Calculations on the etch step *OH + *OH → *O + H2O(g) (H2O forming from OH and a neighbouring OH; once the site has reacted with 2 HF) on m-HfO2(-111), clean surface (cell area 1.31 nm²) with HSE06-D3(BJ)//r2SCAN+rVV10 (remark: not checked against measurements; other bonds change too; the initial surface may have a lower form; the reference surface relaxed to a lower form) yield a reaction energy (to the separated products) of 3.07 eV and a reaction energy (to the separated products, at the best site found) of 1.57 eV.
Calculations on the lithium-nitrogen pair (Li_{i}–N_{O}) in low quartz (silicon(IV) oxide) (charge +1, spin 1/2, about C1 symmetry, nucleus: N with 2 Si at 1.72 to 1.73 Å and 1 Li at 2.00 Å, part of the defect and with the most spin) with HSE06 yield a principal ¹⁴N hyperfine value (smallest in size) of -14.4 MHz, a principal ¹⁴N hyperfine value (middle in size) of -15.1 MHz, a principal ¹⁴N hyperfine value (largest in size) of 105 MHz and a core-polarization part of the isotropic ¹⁴N hyperfine coupling of -38.8 MHz.